Calculated properties

r2SCAN+D3(BJ)-ATM run on MgCd4Zn3S8 (Pm), neutral S vacancy (site 3 of 8), 32-atom cell, from the pure elements (remark: doubtful: it includes the strain energy of another functional's geometry) finished: E_f = 3.81 eV